{"compound": "antiperovskite Sc3InN", "space_group": "Pm-3m", "system": "partner: Ag(001), face: (1 0 0)", "method": "r²SCAN+rVV10", "r2SCAN+rVV10 work of adhesion W_ad with Ag(001) [J m-2]": 2.07}